First-principles data

When tantalum incorporated on the gallium sublattice in CuAu-type In0.5Ga0.5As (alternating In and Ga (001) planes (real alloy largely random), charge state +2) is calculated with DFT-r2SCAN (remark: such values missed their lab check; one k-point can split like atoms by about 0.3 eV), the initial-state As 3d core-level binding-energy shift relative to the perfect crystal, averaged over 4 atoms 2.5 Å from the defect center is 0.49 eV.
When the reaction Rh(CH2CHCHCH2)(Cp)* → Rh(cyclo[CCHCHCHCH])(CH2CHCHCH2)* + H* on Rh(100) is calculated with rev-vdW-DF2 (remark: this method missed its lab check; it probably has a faster way to split), the transition-state level on the energy profile, with the gas-phase reactant as zero is -3.51 eV.
We ran TASK on an O vacancy with added NH near the interface of SiO2 on the polar faces of 4H-SiC (model 3) (0.8 Å into the amorphous SiO2 from interface 1, the Si face, (0001), of 4H-SiC against SiO2) (remark: one site in one model; one charge is only metastable; the passivant doesn't stay bonded at the defect; includes a wider rearrangement of the stack; its rebonding leaves an atom further out short of a bond; the same calculation in HSE06 missed its lab check) and found that its E_t − E_v (+2/+1), 4H-SiC is -0.83 eV and its E_t − E_v (+2/0), 4H-SiC is -1.03 eV.
We ran DFT-HSE06 on magnesium incorporated on the titanium sublattice in anatase (TiO2) (total spin moment of 1 μB in the +1 charge state and 0 μB in the 0 charge state) (remark: the same atoms are lower as another defect; the host itself traps this carrier about as well) and found that its charge-state transition level (+/0) referenced to the VBM is 0.82 eV and its charge-state transition level (+/0) under the CBM is 2.85 eV.